Relaxed structures from a DFT study of Hf on Si's site near the interface of Hf0.5Zr0.5O2/SiO2 on Si(001)

They can include metastable forms and reference structures, such as a clean host or a free molecule. Learned potentials proposed many of the starting structures, and made any amorphous part.

A periodic cell (H4Hf18O130Si121Zr16), relaxed in r2SCAN:
289
Lattice="10.8885 0 0 0 10.8885 0 1.0861 -0.355 38.0228" pbc="T T T"
O 2.869 2.735 0.12
O 8.338 8.117 0.178
Si 4.042 3.867 0.276
Si 9.47 9.284 0.251
Si 1.605 1.74 0.399
Si 2.018 7.066 0.374
Si 4.126 9.397 0.406
Si 7.216 6.981 0.483
Si 7.522 1.809 0.558
Si 9.197 3.584 0.59
Si 0.255 8.163 1.53
Si 2.843 0.06 1.595
Si 5.686 2.791 1.639
Si 8.495 0.028 1.703
Si 3.04 5.471 1.71
Si 5.652 8.202 1.732
Si 0.117 2.769 1.838
Si 8.325 5.391 1.779
Si 4.289 1.382 2.961
Si 9.804 6.799 2.981
Si 1.551 9.537 2.984
Si 7.053 9.576 3.037
Si 6.947 4.107 3.143
Si 1.578 4.159 3.058
Si 4.363 6.805 3.115
Si 9.803 1.297 3.179
Si 5.646 0.028 4.37
Si 2.947 2.739 4.362
Si 8.368 2.706 4.425
Si 0.232 5.491 4.426
Si 2.932 8.19 4.37
Si 8.424 8.167 4.356
Si 5.666 5.466 4.521
Si 0.277 10.838 4.479
Si 4.306 9.538 5.749
Si 1.629 1.369 5.776
Si 7.003 1.36 5.767
Si 4.273 4.077 5.788
Si 9.754 4.088 5.76
Si 1.591 6.842 5.766
Si 7.08 6.833 5.79
Si 9.759 9.494 5.781
Si 2.973 0.01 7.146
Si 8.385 -0.008 7.098
Si 0.234 2.723 7.118
Si 5.656 2.722 7.124
Si 8.414 5.443 7.149
Si 2.933 5.468 7.119
Si 0.229 8.152 7.149
Si 5.684 8.184 7.123
Si 4.34 1.363 8.512
Si 9.74 1.352 8.464
Si 1.588 4.106 8.474
Si 7.02 4.072 8.482
Si 4.319 6.8 8.481
Si 9.772 6.795 8.523
Si 1.594 9.519 8.487
Si 7.055 9.536 8.487
Si 11.08 -0.033 9.819
Si 8.367 2.696 9.838
Si 2.976 2.768 9.818
Si 5.671 5.432 9.85
Si 2.975 8.171 9.847
Si 5.724 0.006 9.857
Si 11.125 5.427 9.871
Si 8.396 8.165 9.86
Si 1.586 1.368 11.063
Si 9.709 4.067 11.181
Si 1.611 6.806 11.205
Si 7.023 6.799 11.204
Si 4.386 9.518 11.192
Si 7.056 1.339 11.277
Si 4.34 4.08 11.255
Si 9.731 9.52 11.257
Si 3.004 0.082 12.388
Si 11.07 2.627 12.425
Si 5.7 2.702 12.644
Si 2.984 5.483 12.584
Si 8.378 5.452 12.561
Si 5.716 8.15 12.619
Si 11.137 8.158 12.569
Si 8.36 -0.056 12.693
Si 1.533 4.021 13.688
Si 1.716 9.587 13.717
Si 4.302 1.301 13.941
Si 9.826 1.282 13.946
Si 9.764 6.804 13.936
Si 7.062 4.084 13.992
Si 4.304 6.85 14.022
Si 7.025 9.465 14.145
Si 2.635 2.522 15.057
Si 10.951 5.155 15.076
Si 0.626 0.143 15.173
Si 8.747 2.93 15.188
Si 3.323 8.695 15.156
Si 5.107 10.363 15.229
Si 5.909 5.702 15.295
Si 8.261 7.838 15.457
O 1.607 1.376 15.625
O 9.859 4.051 15.674
O 7.087 6.745 15.718
H 0.838 5.781 16.168
O 3.032 3.439 16.342
O 8.141 2.175 16.505
O 11.287 10.16 16.548
H 5.374 -0.116 16.639
O 2.513 8.471 16.59
O 5.266 5.301 16.73
O 8.874 8.075 16.974
Si 1.336 9.179 17.474
Si 2.595 3.464 17.905
Si 7.872 2.637 18.034
O 6.413 3.355 18.037
O 9.944 5.856 18.021
O 1.063 4.035 18.063
O 11.243 8.079 18.124
Si 5.355 4.575 18.16
Si 9.766 7.449 18.189
O 2.735 1.979 18.477
O 9.194 3.464 18.479
O 3.812 4.304 18.609
Si 10.479 4.451 18.653
O 2.023 9.96 18.694
O 7.687 1.379 19
O 6.018 5.485 19.329
Hf 2.082 0.703 19.746
O 9.078 7.76 19.657
O 11.205 1.654 19.843
O 6.79 10.079 20.059
O 10.688 4.657 20.244
Si 7.609 0.57 20.384
O 9.158 0.303 20.852
Si 6.364 5.137 20.876
O 3.451 0.692 21.135
Si 10.501 1.134 21.18
O 7.812 4.508 21.221
Si 9.232 7.979 21.259
Hf 6.038 8.77 21.292
O 5.227 4.123 21.488
O 6.328 6.624 21.545
O 6.97 1.337 21.648
O 3.251 5.772 21.73
O 10.314 9.026 21.696
O 0.844 0.278 21.883
Zr 9.743 4.437 21.897
O 4.171 8.259 21.936
O 9.39 6.57 22.098
O 7.866 8.489 22.061
O 1.572 7.742 22.151
O 10.144 2.348 22.254
O 2.738 3.197 22.301
Si 3.849 4.363 22.268
Si 3.029 7.212 22.411
O 5.647 10.158 22.647
Hf 2.967 1.083 22.973
Zr 0.735 9.291 23.126
O 11.295 4.881 23.212
Zr 7.598 6.626 23.353
O 2.659 9.94 23.391
Hf 6.52 0.936 23.536
O 4.819 1.953 23.643
O 1.38 1.933 23.909
O 3.831 4.611 23.929
O 6.423 5.029 23.856
O 8.845 4.898 24.012
O 8.299 2.074 24.051
O 3.347 7.219 24.087
O 5.902 7.617 24.135
Zr 4.496 9.187 24.13
Hf 1.825 3.918 24.273
Hf 10.301 1.777 24.36
O 10.585 -0.177 24.665
O 11.472 7.894 24.702
Zr 10.423 6.065 24.82
O 8.723 7.47 24.84
Hf 5.017 5.962 25.046
O 6.104 10.265 24.997
Zr 7.438 3.688 25.096
O 3.526 0.505 25.152
O 10.924 3.373 25.457
O 1.421 5.585 25.527
O 6.526 1.751 25.617
Zr 4.508 2.259 25.808
O 2.661 3.104 26.018
O 5.538 4.099 26.023
Hf 2.156 7.412 26.05
O 3.698 8.865 26.068
O 6.711 6.285 26.372
O 8.578 9.774 26.522
O 3.774 6.14 26.595
O 9.782 6.042 26.708
Zr 6.774 -0.225 26.831
O 9.803 1.523 26.836
Hf 8.275 7.614 26.836
Hf 10.477 10.462 26.767
O 1.35 0.858 26.893
O 1.224 9.189 26.895
Zr 2.957 10.554 26.945
O 7.968 3.8 26.997
Hf 0.948 2.814 27.278
O 4.671 0.916 27.418
O 6.512 8.805 27.63
Zr 6.469 4.965 27.976
O 1.894 6.989 28.114
O 9.906 7.992 28.117
O 7.262 1.145 28.26
O 10.347 3.937 28.297
Hf 8.844 2.502 28.388
O 2.216 3.882 28.431
O 4.877 3.689 28.53
Zr 3.331 5.589 28.584
O 7.991 6.22 28.639
Hf 9.915 5.889 28.844
O 5.202 6.45 28.948
O 10.547 10.448 28.856
Zr 11.646 8.579 29.034
O 2.689 9.797 28.957
Zr 5.588 1.92 29.275
O 0.927 1.927 29.388
O 7.3 3.481 29.455
Hf 5.777 8.373 29.475
O 5.388 10.492 29.697
O 3.717 1.541 29.974
O 11.05 6.968 30.189
O 9.249 1.918 30.302
Hf 2.36 3.018 30.293
O 2.924 5.149 30.481
O 7.386 8.25 30.464
Zr 10.857 0.552 30.631
Hf 3.585 10.397 30.577
O 9.524 4.723 30.82
O 11.696 9.417 30.948
O 4.387 8.505 30.959
O 5.822 2.558 31.322
Zr 7.908 3.296 31.467
O 1.944 0.908 31.663
O 1.028 3.727 31.709
Si 10.56 4.548 32.037
Si 7.7 8.453 32.033
O 7.049 5 32.136
O 3.473 3.396 32.169
Hf 11.141 7.905 32.219
O 2.371 7.263 32.339
O 9.153 7.88 32.309
O 9.872 0.177 32.362
O 7.459 10.006 32.387
Si 4.817 2.631 32.604
Zr 2.499 5.224 32.565
O 7.784 1.756 32.702
O 11.208 5.855 32.713
O 3.179 9.877 32.75
O 6.482 7.652 32.851
Si 8.398 0.3 33.004
O 4.258 1.143 32.972
O 4.716 5.998 33.043
Hf 4.039 8.002 33.032
Si 2.734 0.519 33.055
O 9.754 3.629 33.143
Si 6.364 5.996 33.177
O 5.433 3.354 33.929
O 11.186 8.763 34.006
O 1.915 0.818 34.379
O 2.426 5.253 34.523
O 8.25 0.112 34.623
O 7.189 5.876 34.578
Si 9.979 3.477 34.804
O 3.401 7.675 34.895
O 11.504 2.919 35.141
O 8.78 2.553 35.334
O 9.252 7.508 35.319
O 3.479 2.579 35.401
O 9.641 4.954 35.354
Si 10.745 8.186 35.44
Si 1.951 1.988 35.514
Si 5.106 2.835 35.457
Si 8.486 6.098 35.547
Si 2.436 6.515 35.536
Si 7.806 1.284 35.643
O 6.193 1.609 35.605
O 11.816 7.034 35.819
O 5.438 3.845 36.694
O 10.799 9.271 36.678
O 1.869 1.291 36.975
O 2.87 5.93 36.987
O 7.866 6.022 37.046
O 8.162 0.81 37.134
H 5.862 9.609 37.217
H 10.766 3.649 37.282
O 4.13 7.905 37.954

A periodic cell (H4Hf18O130Si121Zr16), relaxed in HSE06:
289
Lattice="10.8885 0 0 0 10.8885 0 1.0861 -0.355 38.0228" pbc="T T T"
O 2.863 2.704 0.16
O 8.329 8.094 0.221
Si 4.034 3.833 0.301
Si 9.469 9.249 0.276
Si 1.602 1.708 0.425
Si 2.012 7.035 0.38
Si 4.112 9.37 0.422
Si 7.213 6.953 0.511
Si 7.514 1.781 0.578
Si 9.183 3.554 0.619
Si 0.251 8.13 1.545
Si 2.837 0.033 1.617
Si 8.489 0.001 1.716
Si 5.679 2.764 1.659
Si 3.031 5.445 1.721
Si 5.64 8.177 1.743
Si 8.318 5.365 1.805
Si 0.108 2.743 1.853
Si 4.278 1.359 2.975
Si 9.796 6.776 2.995
Si 1.539 9.513 2.995
Si 7.04 9.554 3.042
Si 1.565 4.14 3.065
Si 4.351 6.784 3.122
Si 9.791 1.274 3.189
Si 6.933 4.085 3.158
Si 5.637 0.008 4.374
Si 2.934 2.722 4.365
Si 8.357 2.686 4.428
Si 0.222 5.471 4.433
Si 8.412 8.148 4.357
Si 2.922 8.171 4.373
Si 5.652 5.449 4.527
Si 0.266 10.817 4.484
Si 4.293 9.522 5.747
Si 6.988 1.344 5.767
Si 1.614 1.355 5.774
Si 4.255 4.064 5.787
Si 9.739 4.072 5.759
Si 1.578 6.829 5.765
Si 7.067 6.819 5.789
Si 9.743 9.479 5.78
Si 2.96 -0.002 7.137
Si 8.372 -0.019 7.092
Si 0.22 2.71 7.112
Si 5.641 2.711 7.115
Si 8.4 5.431 7.142
Si 2.918 5.457 7.115
Si 0.215 8.14 7.141
Si 5.671 8.173 7.117
Si 9.722 1.345 8.455
Si 4.323 1.358 8.498
Si 1.568 4.099 8.464
Si 7.003 4.064 8.469
Si 4.304 6.793 8.469
Si 9.757 6.786 8.509
Si 1.576 9.513 8.472
Si 7.04 9.528 8.476
Si 5.713 0.011 9.836
Si 11.062 -0.039 9.801
Si 8.349 2.694 9.823
Si 2.958 2.763 9.8
Si 5.655 5.423 9.832
Si 2.961 8.17 9.825
Si 8.382 8.158 9.841
Si 11.104 5.421 9.858
Si 1.56 1.37 11.04
Si 4.324 4.071 11.232
Si 9.683 4.067 11.167
Si 1.593 6.807 11.175
Si 7.009 6.793 11.176
Si 4.369 9.528 11.157
Si 9.71 9.52 11.234
Si 7.039 1.343 11.262
Si 2.99 0.094 12.351
Si 11.04 2.624 12.404
Si 8.35 5.449 12.549
Si 2.963 5.478 12.541
Si 11.12 8.161 12.534
Si 5.682 2.704 12.63
Si 5.707 8.165 12.564
Si 8.345 -0.051 12.671
Si 1.505 4.027 13.649
Si 1.696 9.603 13.666
Si 4.277 1.303 13.917
Si 9.801 1.288 13.938
Si 9.748 6.813 13.899
Si 4.294 6.864 13.936
Si 7.029 4.088 13.993
Si 7.001 9.47 14.103
Si 2.612 2.541 15.024
Si 10.923 5.158 15.037
Si 0.624 0.157 15.137
Si 3.296 8.674 15.076
Si 8.717 2.933 15.19
Si 5.883 5.755 15.247
Si 5.073 10.348 15.185
Si 8.254 7.863 15.411
O 1.593 1.393 15.602
O 9.834 4.058 15.641
O 7.096 6.756 15.653
H 0.809 5.778 16.13
O 3 3.496 16.286
O 8.134 2.202 16.534
O 2.455 8.376 16.476
O 11.303 10.157 16.502
H 5.342 -0.146 16.598
O 5.178 5.49 16.686
O 8.86 8.114 16.927
Si 1.346 9.14 17.392
Si 2.593 3.567 17.851
O 6.451 3.61 17.894
Si 7.819 2.751 18.026
O 1.042 4.072 18.036
O 9.896 5.895 17.975
Si 5.33 4.756 18.104
O 11.22 8.109 18.1
Si 9.734 7.494 18.158
O 2.789 2.095 18.441
O 9.207 3.466 18.504
O 3.795 4.427 18.543
O 2.147 9.917 18.542
Si 10.46 4.516 18.625
O 7.385 1.589 19.04
O 5.966 5.636 19.306
Hf 2.216 0.677 19.568
O 9.037 7.811 19.615
O 11.321 1.298 19.986
O 6.54 10.203 20.059
O 10.701 4.763 20.197
Si 7.413 0.668 20.358
O 8.991 0.329 20.582
Si 6.362 5.289 20.84
O 3.226 0.606 21.198
Si 10.27 1.098 21.161
O 7.815 4.672 21.158
Si 9.229 8.077 21.212
Hf 5.981 8.894 21.391
O 5.257 4.263 21.472
O 6.325 6.765 21.529
O 10.413 9.03 21.569
O 6.958 1.339 21.742
O 3.237 5.848 21.739
Zr 9.742 4.558 21.846
O 9.967 2.496 21.997
O 4.131 8.336 21.989
O 7.879 8.64 22.026
O 9.36 6.679 22.089
O 1.552 7.791 22.226
O 2.87 3.226 22.314
Si 3.891 4.464 22.28
O 10.928 0.346 22.444
Si 3.009 7.27 22.454
O 5.447 10.321 22.719
Hf 3.205 1.145 23.073
O 11.293 4.864 23.208
Zr 0.667 9.31 23.195
Zr 7.6 6.705 23.34
O 2.553 10.031 23.469
Hf 6.553 0.942 23.666
O 1.532 1.907 23.811
O 4.941 2.085 23.772
O 3.839 4.732 23.922
O 6.472 5.116 23.863
Hf 10.406 1.632 24.045
O 8.857 4.929 23.973
O 8.368 2.043 24.097
O 3.332 7.286 24.127
O 5.887 7.685 24.102
Zr 4.442 9.252 24.212
Hf 1.863 3.903 24.259
O 11.443 7.881 24.732
O 10.606 -0.185 24.838
Zr 10.414 6.064 24.814
O 8.708 7.472 24.852
Hf 5.047 6.015 25.049
O 6.229 10.207 25.013
Zr 7.501 3.694 25.062
O 3.731 0.449 25.204
O 10.987 3.172 25.357
O 1.385 5.548 25.536
O 6.581 1.728 25.709
O 5.613 4.129 25.946
O 2.724 3.064 25.969
Zr 4.606 2.306 26.08
Hf 2.133 7.385 26.058
O 3.701 8.814 26.119
O 6.695 6.308 26.408
O 3.751 6.097 26.589
O 8.625 9.75 26.629
O 9.782 6.036 26.693
Hf 8.293 7.597 26.87
Hf 10.512 10.489 26.866
Zr 6.806 10.635 26.874
O 1.466 0.826 26.959
O 7.995 3.778 26.974
O 1.239 9.156 26.957
Zr 3.012 10.495 27.002
O 9.945 1.521 27.13
Hf 0.931 2.761 27.225
O 4.778 0.725 27.499
O 6.52 8.782 27.683
Zr 6.477 4.892 27.92
O 1.865 6.929 28.125
O 5.004 3.324 28.199
O 9.924 7.927 28.178
O 7.348 1.091 28.314
O 10.399 3.954 28.299
O 2.288 3.782 28.408
Hf 8.872 2.539 28.475
Zr 3.259 5.554 28.555
O 7.988 6.154 28.619
Hf 9.923 5.882 28.863
O 5.174 6.31 28.937
O 2.752 9.71 28.978
O 10.594 10.366 28.962
Zr 11.668 8.546 29.084
Zr 5.663 1.764 29.329
O 0.921 1.89 29.46
O 7.266 3.463 29.498
Hf 5.769 8.263 29.492
O 5.434 10.425 29.799
O 3.747 1.479 29.986
O 11.077 6.937 30.224
Hf 2.376 2.952 30.3
O 9.263 1.917 30.366
O 2.957 5.068 30.46
O 7.361 8.151 30.501
Hf 3.609 10.34 30.615
Zr 10.879 0.516 30.683
O 9.529 4.686 30.845
O 4.39 8.428 30.973
O 11.757 9.372 30.995
O 5.824 2.531 31.349
Zr 7.906 3.266 31.5
O 1.972 0.853 31.701
O 1.052 3.707 31.715
Si 10.575 4.506 32.051
Si 7.71 8.408 32.053
O 3.476 3.354 32.191
O 7.081 4.963 32.189
Hf 11.16 7.862 32.245
O 9.172 7.859 32.313
O 9.875 0.14 32.388
O 2.395 7.208 32.358
O 7.473 9.965 32.384
Si 4.82 2.599 32.629
Zr 2.505 5.18 32.559
O 7.788 1.717 32.714
O 11.226 5.812 32.724
O 3.232 9.838 32.779
O 6.507 7.617 32.899
Si 8.397 0.262 33.016
O 4.276 1.112 33.008
Si 2.765 0.473 33.088
O 4.745 5.96 33.064
Hf 4.063 7.947 33.054
O 9.786 3.587 33.166
Si 6.387 5.96 33.217
O 5.428 3.321 33.956
O 11.194 8.714 34.035
O 1.939 0.768 34.407
O 2.442 5.222 34.511
O 8.234 0.07 34.633
O 7.199 5.841 34.623
Si 9.997 3.428 34.823
O 3.419 7.633 34.911
O 11.518 2.868 35.172
O 8.803 2.496 35.339
O 3.486 2.531 35.434
O 9.642 4.896 35.383
O 9.273 7.452 35.352
Si 1.963 1.937 35.54
Si 5.109 2.796 35.481
Si 2.453 6.472 35.538
Si 10.762 8.136 35.466
O 6.203 1.58 35.623
Si 8.501 6.049 35.582
Si 7.811 1.246 35.655
O 11.837 6.989 35.835
O 5.435 3.8 36.722
O 10.809 9.218 36.705
O 1.878 1.244 37.001
O 2.884 5.896 36.994
O 7.882 5.982 37.078
O 8.163 0.788 37.151
H 5.843 9.585 37.232
H 10.743 3.617 37.308
O 4.112 7.885 37.978

A periodic cell (H4Hf18O130Si121Zr16), relaxed in HSE06:
289
Lattice="10.8885 0 0 0 10.8885 0 1.0861 -0.355 38.0228" pbc="T T T"
O 2.868 2.679 0.162
O 8.334 8.069 0.23
Si 4.033 3.814 0.306
Si 9.468 9.23 0.285
Si 1.602 1.688 0.423
Si 2.01 7.012 0.38
Si 4.114 9.345 0.425
Si 7.213 6.932 0.516
Si 7.512 1.761 0.581
Si 9.182 3.53 0.623
Si 0.251 8.105 1.548
Si 2.835 0.007 1.614
Si 5.677 2.739 1.663
Si 3.026 5.42 1.723
Si 5.639 8.151 1.749
Si 8.483 10.865 1.719
Si 8.315 5.339 1.808
Si 0.108 2.715 1.856
Si 4.278 1.329 2.974
Si 9.797 6.746 2.995
Si 1.541 9.484 2.996
Si 7.04 9.525 3.048
Si 1.565 4.109 3.068
Si 4.351 6.752 3.124
Si 9.791 1.243 3.191
Si 6.934 4.055 3.162
Si 5.634 -0.024 4.376
Si 2.934 2.688 4.366
Si 8.357 2.653 4.431
Si 0.22 5.437 4.434
Si 2.922 8.138 4.373
Si 8.413 8.115 4.358
Si 5.65 5.416 4.529
Si 0.266 10.783 4.485
Si 4.294 9.485 5.748
Si 1.616 1.318 5.774
Si 6.989 1.307 5.767
Si 4.257 4.026 5.789
Si 9.742 4.035 5.761
Si 1.58 6.792 5.764
Si 7.069 6.783 5.789
Si 9.745 9.441 5.781
Si 8.372 -0.06 7.092
Si 2.96 -0.042 7.137
Si 0.221 2.67 7.113
Si 5.642 2.671 7.116
Si 2.917 5.416 7.115
Si 8.4 5.391 7.141
Si 0.217 8.099 7.141
Si 5.671 8.133 7.117
Si 4.325 1.314 8.497
Si 9.725 1.301 8.453
Si 7.008 4.02 8.468
Si 1.571 4.055 8.466
Si 4.306 6.748 8.466
Si 9.762 6.74 8.508
Si 1.577 9.47 8.471
Si 7.041 9.485 8.476
Si 11.063 -0.084 9.8
Si 5.715 -0.032 9.836
Si 8.354 2.647 9.824
Si 2.958 2.714 9.8
Si 5.655 5.373 9.827
Si 2.961 8.123 9.819
Si 8.385 8.11 9.835
Si 11.104 5.37 9.861
Si 1.56 1.322 11.043
Si 4.368 9.481 11.149
Si 4.33 4.014 11.23
Si 9.69 4.008 11.177
Si 7.016 6.736 11.166
Si 1.598 6.756 11.17
Si 9.71 9.472 11.229
Si 7.044 1.299 11.265
Si 2.991 0.043 12.349
Si 11.048 2.567 12.423
Si 2.967 5.419 12.531
Si 8.343 5.384 12.547
Si 5.712 8.112 12.54
Si 11.119 8.107 12.522
Si 5.686 2.654 12.641
Si 8.35 -0.099 12.669
Si 1.521 3.975 13.661
Si 1.697 9.544 13.655
Si 4.279 1.244 13.92
Si 4.316 6.798 13.906
Si 9.745 6.75 13.876
Si 9.806 1.221 13.958
Si 7.032 4.032 14.017
Si 6.992 9.417 14.08
Si 2.626 2.486 15.04
Si 10.927 5.109 15.03
Si 3.294 8.581 15.039
Si 0.644 0.088 15.149
Si 8.727 2.872 15.211
Si 5.062 10.273 15.178
Si 5.884 5.715 15.263
Si 8.253 7.816 15.366
O 1.598 1.339 15.595
O 9.849 4 15.637
O 7.101 6.714 15.673
H 0.823 5.747 16.104
O 3.021 3.388 16.337
O 2.423 8.206 16.403
O 0.496 10.103 16.532
O 8.159 2.153 16.572
H 5.339 10.659 16.593
O 5.141 5.481 16.693
O 8.908 8.122 16.851
Si 1.417 9.039 17.374
O 6.462 3.617 17.842
Si 2.559 3.526 17.883
O 9.89 5.872 17.861
Si 7.816 2.749 18.041
O 1.027 4.089 18.008
Si 5.322 4.733 18.104
Si 9.746 7.462 18.08
O 11.233 8.092 18.132
O 2.598 2.075 18.549
O 9.195 3.472 18.527
O 2.37 9.757 18.453
O 3.804 4.346 18.561
Si 10.448 4.532 18.606
O 7.316 1.642 19.092
O 5.973 5.611 19.301
Hf 2.315 0.484 19.547
O 8.98 7.721 19.518
O 11.33 0.491 19.992
O 6.256 10.248 20.023
O 10.694 4.865 20.148
O 8.807 -0.058 20.227
Si 7.316 0.582 20.296
Si 10.225 -0.16 20.912
Si 6.346 5.365 20.858
Si 9.176 8.065 21.084
O 3.23 0.579 21.229
O 10.435 9.098 21.188
O 7.813 4.87 21.293
Hf 5.882 8.951 21.433
O 5.236 4.34 21.487
O 6.242 6.857 21.509
O 7.125 1.174 21.771
O 3.17 5.908 21.757
Zr 9.833 4.608 21.876
O 7.88 8.707 21.889
O 4.03 8.401 21.973
O 9.452 6.836 22.108
O 10.142 2.767 22.252
O 2.881 3.266 22.331
Si 3.867 4.537 22.291
O 1.461 7.879 22.278
O 10.473 0.18 22.471
Si 2.925 7.33 22.476
O 5.341 10.398 22.761
Hf 3.233 1.19 23.084
O 11.376 5.082 23.227
Zr 7.618 6.724 23.279
Zr 11.546 9.382 23.349
O 2.477 10.073 23.535
Hf 6.557 0.955 23.701
O 1.509 1.882 23.745
O 4.973 2.14 23.763
Hf 10.352 1.723 23.91
O 3.823 4.8 23.927
O 6.482 5.175 23.864
O 8.877 4.997 23.973
O 5.87 7.738 24.046
O 8.315 2.089 24.122
O 3.294 7.352 24.141
Hf 1.827 3.924 24.229
Zr 4.434 9.293 24.268
Zr 10.417 6.114 24.833
O 8.678 7.514 24.826
O 11.431 7.944 24.8
O 10.694 -0.148 24.859
Hf 5.051 6.066 25.041
O 6.262 10.217 25.015
Zr 7.508 3.746 25.054
O 3.761 0.469 25.2
O 10.979 3.229 25.303
O 1.378 5.581 25.592
O 6.562 1.743 25.741
O 2.717 3.093 25.921
O 5.616 4.172 25.932
Zr 4.609 2.354 26.092
Hf 2.14 7.407 26.102
O 3.716 8.849 26.16
O 6.683 6.361 26.407
O 3.765 6.134 26.594
O 8.638 9.804 26.627
O 9.751 6.081 26.704
Zr 6.819 -0.208 26.888
Hf 8.287 7.646 26.859
Hf 10.53 10.555 26.854
O 1.49 0.887 26.986
O 7.992 3.815 26.972
O 1.252 9.203 26.986
Zr 3.013 10.538 27.039
O 9.961 1.584 27.136
Hf 0.917 2.821 27.182
O 4.775 0.765 27.512
O 6.531 8.822 27.691
Zr 6.477 4.934 27.913
O 5.001 3.361 28.184
O 1.882 6.967 28.154
O 9.917 7.962 28.185
O 7.359 1.13 28.325
O 10.401 4.005 28.292
O 2.291 3.796 28.39
Hf 8.88 2.587 28.487
Zr 3.262 5.571 28.559
O 7.969 6.198 28.623
Hf 9.903 5.926 28.871
O 5.17 6.338 28.944
O 2.753 9.755 29.002
O 10.593 10.405 28.965
Zr 11.654 8.587 29.095
Zr 5.664 1.803 29.328
O 0.896 1.93 29.481
O 7.258 3.5 29.498
Hf 5.774 8.287 29.494
O 5.447 10.46 29.803
O 3.749 1.513 29.985
O 11.062 6.969 30.23
Hf 2.364 2.973 30.293
O 9.247 1.951 30.377
O 2.949 5.084 30.456
O 7.359 8.166 30.512
Hf 3.63 10.376 30.629
Zr 10.872 0.544 30.689
O 9.521 4.711 30.849
O 4.402 8.46 30.98
O 11.733 9.399 31.007
O 5.819 2.559 31.349
Zr 7.899 3.287 31.506
O 1.972 0.871 31.7
O 1.046 3.733 31.718
Si 10.567 4.527 32.054
Si 7.701 8.43 32.063
O 3.468 3.375 32.191
O 7.077 4.988 32.194
O 9.162 7.883 32.33
Hf 11.148 7.883 32.251
O 9.864 0.169 32.393
O 2.389 7.227 32.354
O 7.461 9.988 32.382
Si 4.812 2.62 32.628
Zr 2.496 5.199 32.556
O 7.772 1.739 32.723
O 11.217 5.833 32.728
O 3.227 9.855 32.786
O 6.499 7.639 32.912
Si 8.385 0.284 33.017
O 4.271 1.128 32.997
Si 2.758 0.49 33.089
O 4.739 5.978 33.064
Hf 4.056 7.964 33.057
O 9.781 3.601 33.167
Si 6.381 5.981 33.222
O 5.419 3.333 33.961
O 11.19 8.724 34.047
O 1.932 0.78 34.407
O 2.435 5.229 34.508
O 8.226 0.078 34.632
O 7.19 5.854 34.628
Si 9.992 3.435 34.825
O 3.412 7.639 34.915
O 11.513 2.877 35.177
O 8.8 2.5 35.344
O 3.481 2.538 35.438
O 9.636 4.902 35.386
O 9.268 7.456 35.361
Si 1.957 1.945 35.543
Si 5.104 2.801 35.483
Si 2.448 6.474 35.539
Si 10.757 8.138 35.474
O 6.198 1.586 35.623
Si 8.494 6.054 35.585
Si 7.806 1.251 35.656
O 11.832 6.989 35.84
O 5.43 3.797 36.731
O 10.805 9.213 36.718
O 1.874 1.242 36.999
O 2.879 5.884 36.989
O 8.156 0.783 37.15
O 7.876 5.974 37.082
H 5.849 9.556 37.236
H 10.741 3.594 37.312
O 4.116 7.857 37.983
